Simulation summary

The reaction Si2H6(g) → Si2H5* + H* (dissociative adsorption) at the two atoms of one dimer (bare Ge and bare Ge) on otherwise H-covered Si(001)-2×1 (2.36 nm² cell) was studied in r2SCAN+rVV10, where its TS distance between the Si and Ge atoms that become bonded equals 2.85 Å, its TS distance between the H and Ge atoms that become bonded equals 1.67 Å, its d(Si–H) at the TS (bond cleaved) equals 1.75 Å and its lower-bound estimate of the transition structure's imaginary frequency equals 178 cm-1.